Calculations on Na3BaAcO4 (Cm) with r2SCAN yield an E_f of -2.3 eV/atom. With r²SCAN+D4, we obtain for CuAlTeSe (I2_12_12_1) an E_f of -0.5 eV/atom. Calculations on Cs2Rh3Pb5 (R-3m) with PBE yield an E_f of -0.1 eV/atom. Calculations on BiSbBr6 (R3) with HSE06+D3 yield an E_f of -0.7 eV/atom.